ScAlN2 [P3m1] (+3% biaxial strain in the (0001) plane) was studied in PET-OMAD-S (machine-learned potential), where its mean atomic volume equals 12.2 Å³ per atom.
ordered Al$_{0.75}$In$_{0.25}$P [Amm2] (ε_[100] = +2.25%, uniaxial) was studied in AM05, where its mean atomic volume equals 22.1 Å³ per atom.
Within PBE+D3, In$_4$GaP$_3$As$_2$ [R3m] is found to have a mean atomic volume of 26.5 Å³ per atom.
CdCu3O4 [Pm] was studied in PET-OMat-S (machine-learned potential), where its mean atomic volume equals 12.5 Å³ per atom.